Calculated properties

We ran r2SCAN+rVV10 on TiCu₂Pt₂ (space group I4/mmm, no. 139) and found that its formation energy per atom is -0.30 eV/atom. We ran HSE06 hybrid DFT on CaLaRu2Sn2 (space group P4mm) (remark: doubtful: it includes the strain energy of another functional's geometry) and found that its formation energy per atom is -0.58 eV/atom. We ran r2SCAN meta-GGA on Ti3Mn3IrRh2Sn3 (space group Imm2) and found that its formation energy per atom is -0.41 eV/atom. We ran MACE-MPA-0 (machine-learned potential) on Ba₂RuGaO₆ (space group Fm3̄m, no. 225) (remark: not the ground state) and found that its formation energy per atom is -2.08 eV/atom. We ran HSE06 hybrid DFT on Nb₅Si (space group Cmmm, no. 65) and found that its formation energy per atom is -0.26 eV/atom. We ran HSE06 hybrid DFT on Ir₂Hg₅ (space group C2/m, no. 12) and found that its formation energy per atom is 0.25 eV/atom. When Be₃Zn₅S₈ (space group P3m1, no. 156) is calculated with r2SCAN+D3(BJ)+SOC (remark: doubtful: it includes the strain energy of another functional's geometry), the formation energy per atom is -1.07 eV/atom. When NaNbS3 (space group R-3) is calculated with DFT (PBEsol), the formation energy per atom is -1.00 eV/atom. When In₂AlP₂As (space group P3̄m1, no. 164) is calculated with DFT (PBEsol), the formation energy per atom is -0.12 eV/atom. When VCo3Te4 (space group P-43m) is calculated with DFT-LDA, the formation energy per atom is -0.09 eV/atom. We ran r2SCAN meta-GGA on Ti₄WC₄ (space group I4/m, no. 87) and found that its formation energy per atom is -0.86 eV/atom. We ran PET-MAD-S 1.6 (machine-learned potential) on SnSi₃Ge₄ (space group P3m1, no. 156) and found that its formation energy per atom is 0.07 eV/atom. We ran r2SCAN meta-GGA on Ba2SrCaC4O12 (space group Pm) and found that its formation energy per atom is -2.46 eV/atom. We ran r2SCAN meta-GGA on Ca2C3 (space group C2/m) and found that its formation energy per atom is -0.35 eV/atom. When Na₂AcLuS₄ (space group P2/m, no. 10) is calculated with HSE06 hybrid DFT, the formation energy per atom is -1.98 eV/atom. We ran DFT-LDA on TiIrAgGa (space group F4̄3m, no. 216) and found that its formation energy per atom is -0.40 eV/atom. We ran SCAN on WAlO4 (space group P21/c) (remark: doubtful: it includes the strain energy of another functional's geometry) and found that its formation energy per atom is -2.59 eV/atom. When Sn₂GeSi₂ (space group R3̄m, no. 166) is calculated with HSE06 hybrid DFT, the formation energy per atom is 0.17 eV/atom. When K₃TaTe₄ (space group I4̄3m, no. 217) is calculated with SCAN+rVV10, the formation energy per atom is -0.85 eV/atom. When Fe3Mo3Pt2 (space group R32) is calculated with DFT (PBEsol), the formation energy per atom is -0.04 eV/atom. We ran PET-MAD-S 1.6 (machine-learned potential) on Pd₆AgAu₃Sn₂ (space group Cm, no. 8) and found that its formation energy per atom is -0.30 eV/atom. We ran PBEsol+D3(BJ) on Al₂TeSe₄ (space group I4/m, no. 87) and found that its formation energy per atom is -0.56 eV/atom. We ran HSE06 hybrid DFT on Cu₂CoSiS₄ (space group I4̄2m, no. 121) (remark: not the ground state) and found that its formation energy per atom is -0.70 eV/atom. When Cs2Hg3Sn2S8 (space group P-1) is calculated with r2SCAN+rVV10 (remark: doubtful: it includes the strain energy of another functional's geometry), the formation energy per atom is -0.71 eV/atom. When Mg₃BeN₂O (space group P4/mmm, no. 123) is calculated with DFT (PBEsol), the formation energy per atom is -1.40 eV/atom. We ran DFT-LDA on K₂HfNbO₆ (space group Fm3̄m, no. 225) and found that its formation energy per atom is -2.89 eV/atom. When Nb₃C₂ (space group P3̄m1, no. 164) is calculated with DFT-LDA, the formation energy per atom is -0.59 eV/atom. When Zr₂Ir₃In₂ (space group R3̄m, no. 166) is calculated with r2SCAN+rVV10+SOC (remark: doubtful: it includes the strain energy of another functional's geometry), the formation energy per atom is -0.70 eV/atom. We ran DFT (PBEsol) on In4AlN5 (space group R3m) and found that its formation energy per atom is -0.21 eV/atom. When CaZnGe (space group P63/mmc) is calculated with DFT-LDA, the formation energy per atom is -0.58 eV/atom. We ran PET-MAD-S 1.6 (machine-learned potential) on Cs₃F₂Cl (space group P3̄m1, no. 164) and found that its formation energy per atom is -2.65 eV/atom. When MgY2SiO6 (space group R-3) is calculated with DFT-LDA, the formation energy per atom is -3.56 eV/atom.